| formula | space group | system | method | distance between Pb and its nearest neighbor N in the -2 charge state [Å] | off-center displacement of Pb (charge state -2) [Å] | distance between Pb and its nearest neighbor N in the -3 charge state [Å] | off-center displacement of Pb (charge state -3) [Å] | distance between Pb and its nearest neighbor N in the -4 charge state [Å] | off-center displacement of Pb (charge state -4) [Å] |
|---|---|---|---|---|---|---|---|---|---|
| silicon carbodiimide nitride | Aea2, No. 41 | C-site Pb (Pb_C) | DD-RSH-CAM | 2.02 | 0.84 | 2.04 | 0.97 | 2.07 | 1.04 |